{"compound": "clean nickel (111) surface", "system": "ordered monolayer of the carboxylic acid C12H24O2 (R-COOH → RCOO* + ½ H2, R = undecyl), 4.81 molecules per nm², 1 per cell", "method": "r2SCAN+rVV10 on rev-vdW-DF2 geometries", "remark": "not checked against measurements; uncertain by about 0.2 μB", "adsorption-induced change in the spin magnetic moment of the ferromagnetic slab [μB per molecule]": 0.0}